| Formula | Space group | System | Theory | Remark | Result |
|---|---|---|---|---|---|
| Zr3Cr2C2N3 | I4mm | - | r²SCAN | - | volume 11.4 Å³/atom |
| CaPdPtGe2 | I-4m2 | - | MACE-MPA-0 (machine-learned potential) | - | lowest optical phonon at the zone centre (negative if imaginary) 43.23 cm⁻¹ |
| AgAu8In3 | R3m | - | PET-OMat-S (machine-learned potential) | without LO-TO splitting | highest zone-center phonon 201 cm-1 |
| Co3Si | P63/mmc | ε_[0001] = +1%, uniaxial | PBEsol+DMFT | - | largest lasting moment of a d shell in the paramagnet 0.284 μB; largest instantaneous moment of a d shell 1.437 μB; mass enhancement of the quasiparticles 1.556 |
| Ti2Au2AlIn | P-4m2 | - | HSE | - | calculated band gap 0.87 eV |
| La2Ag2ZnCd | P-3m1 | - | GGA-PBEsol | without LO-TO splitting | highest zone-center phonon 158 cm-1 |
| MnH12TeO9 | R3 | under 3 GPa | r²SCAN | - | volume 8.5 Å³/atom |
| SmSb2O4Cl | P4/mmm | - | SOGGA | - | formation energy -1.97 eV/atom |